First-principles data

With r²SCAN, we obtain for Ga2LaLuNi4 [P-6m2] a C33 of 120.3 GPa, a C44 of 24.18 GPa, a Poisson's ratio (Voigt–Reuss–Hill average) of 0.332, a longitudinal acoustic velocity (polycrystalline average) of 4.148 km/s, a polycrystalline transverse sound velocity of 2.082 km/s and a θ_D from elastic constants of 271.6 K.